First-principles data

At the DFT-r2SCAN level, the neutral point defect Nb_Zr (site 2 of 2) in Zr₂Ti₂NbN₅ [R3m, no. 160] (periodic cell with 40 atoms) (remark: doubtful: the cells may differ in a second way, such as a distortion that only some of them made, so their differences needn't come from the stated change) shows a density of states within about 0.4 eV of the Fermi level of 0.377 states/eV per atom. According to DFT-PBEsol, the point defect Ag_In (5-fold site) in SrMgIn₃ [I4̄m2, no. 119] (1 in every 15 substituted) has a density of states within about 0.4 eV of the Fermi level of 0.325 states/eV per atom. According to HISS, Ag substituting for Rh (site 4 of 5) in Rh5Co7 [P3m1] (20% Ag) (remark: doubtful: the run may have ended in a false, metastable or unconverged electronic or spin state) has a density of states within about 0.4 eV of the Fermi level of 0.381 states/eV per atom, a spin polarisation near the Fermi level of -32.13 % and a net spin moment of the cell of 18.36 μB. According to DFT (LDA), the point defect Bi_In (site 1 of 6) in AgIn₆Au₅Sn₃ [P1, no. 1] (1 in every 12 substituted) has a density of states within about 0.4 eV of the Fermi level of 0.350 states/eV per atom. According to DFT-PBEsol, SrNi₂Zn₃ [P6/mmm, no. 191] has a density of states within about 0.4 eV of the Fermi level of 0.507 states/eV per atom. At the rSCAN level, Y4Pd12PS15 [R32] shows a density of states within about 0.4 eV of the Fermi level of 0.260 states/eV per atom. At the DFT-r2SCAN level, Hf₄NiSi [I422, no. 97] shows a density of states within about 0.4 eV of the Fermi level of 0.982 states/eV per atom. At the DFT-r2SCAN level, the point defect Pb_Si (next to 4 Si and 4 Zr) in ZrSi₂ [C2/c, no. 15] (1 in every 20 substituted) shows a density of states within about 0.4 eV of the Fermi level of 0.263 states/eV per atom. At the DFT-HSE06 level, Ba5TaN4F2 [Cm] shows a density of states within about 0.4 eV of the Fermi level of 0.166 states/eV per atom. At the r2SCAN+SOC level, WMo14Al [P4/mmm] shows a density of states within about 0.4 eV of the Fermi level of 0.542 states/eV per atom. According to vdW-DF3-opt1, TiCu₂Ge [P4/mmm, no. 123] has a density of states within about 0.4 eV of the Fermi level of 0.581 states/eV per atom. According to r2SCAN-L, Ag [Fm3̄m, no. 225] (remark: doubtful) has a density of states within about 0.4 eV of the Fermi level of 0.294 states/eV per atom. At the HISS level, the point defect Nb_Ti in TiCr₂ [Fd3̄m, no. 227] (1 in every 8 substituted) shows a density of states within about 0.4 eV of the Fermi level of 0.349 states/eV per atom. At the SOGGA level, the neutral point defect v_V (10-fold site) in TiV₂WSi₈ [P2, no. 3] (periodic cell with 36 atoms) shows a density of states within about 0.4 eV of the Fermi level of 0.392 states/eV per atom. According to DFT-PBEsol, Y2CoNi3As4 [C222] (remark: doubtful: it relaxed to a cell whose proportions differ from the given one's by over 8%) has a density of states within about 0.4 eV of the Fermi level of 0.526 states/eV per atom, a spin polarisation near the Fermi level of -12.98 % and a largest spin moment on one atom of 0.520 μB. At the DFT-PBEsol level, Ti₂Ni₂CuAl₅ [P4/mbm, no. 127] shows a density of states within about 0.4 eV of the Fermi level of 0.475 states/eV per atom, a shear modulus (Hill average) of 69.89 GPa, a Young's modulus (Hill average) of 178.9 GPa, an elastic constant C11 of 197.5 GPa, an elastic constant C12 of 111.5 GPa and an elastic constant C13 of 95.43 GPa.